{"compound": "Sr4Pt3Ga", "space_group": "Pmm2", "method": "r2SCAN", "E_f [eV per atom]": -0.81}